With HSE06, we obtain for RaBaN2H2 (space group I41md) a theoretical smallest valence-to-conduction band separation at the same k-point of 2.27 eV and a theoretical band-gap energy (incl. SOC) of 2.09 eV.